DFT results

tetragonal HfVO4 (space group I41md, tetragonal) was studied in DFT-HSE06 (remark: doubtful: the cell and its end members may not have kept one structure), where its excess enthalpy over a mechanical mixture of P42/mnm VO2 and P42/mnm HfO2 equals 43.08 meV/atom.